Benchmark for Heusler Cu2CoSn

Lattice constant a. Calculations give 6.022 Å with DFT-r2SCAN. Experiment gives 5.98 Å (Cu2AlMn type (L21)) and 5.982 Å (Heusler).